Crystal; Case; Functional; Shortest bond from adsorbate N to surface W [Å]
pyridine adsorbed on W(110), with half a layer of O in threefold hollows (2×1); coverage 0.88 per nm², intact; rev-vdW-DF2; 2.30